{"formula": "tetragonal PaP2S6", "sg": "P4_2/m, no. 84", "xc": "r2SCAN+rVV10", "field gradient Vzz (P) [×10²¹ V/m²]": 1.40, "field gradient's asymmetry (P)": 0.04}
{"formula": "rhombohedral Y7PtBr12", "sg": "R-3, no. 148", "xc": "r2SCAN+rVV10", "energy above hull [meV/atom]": 14, "cohesive energy [eV/atom]": 4.61, "density [g/cm³]": 4.83, "formation energy with spin-orbit coupling [eV/atom]": -1.888}
{"formula": "Rb2CrF5", "sg": "Pnma", "xc": "r2SCAN+U", "field gradient Vzz (Cr) [×10²¹ V/m²]": -3.08, "field gradient's asymmetry (Cr)": 0.09, "quadrupole coupling size (Cr) [MHz]": 11.2, "highest NQR line (Cr) [MHz]": 5.60}
{"formula": "monoclinic BaLaAgTe3", "sg": "P2_1/m, no. 11", "xc": "r2SCAN+rVV10", "elastic constant (C11) [GPa]": 45.4, "elastic constant (C12) [GPa]": 26.8, "elastic constant (C13) [GPa]": 23.0, "elastic constant (C22) [GPa]": 73.4, "elastic constant (C23) [GPa]": 20.2, "elastic constant (C33) [GPa]": 61.6}